r2SCAN predicts that monoclinic PdPt₅ (C2/m) has an avg. NN distance at the Pd site (12 neighbors) of 2.779 Å.
r2SCAN predicts that monoclinic Au₄PdIn (C2/m) has an avg. NN distance at the Pd site (12 neighbors) of 2.914 Å.